DFT results

- Na4La2TcReN8 [C2]: rVV10 (remark: doubtful: it includes the strain energy of another functional's geometry) ΔE_mix vs. I-4 Na2LaReN4 and I-4 Na2LaTcN4 0.027 meV/atom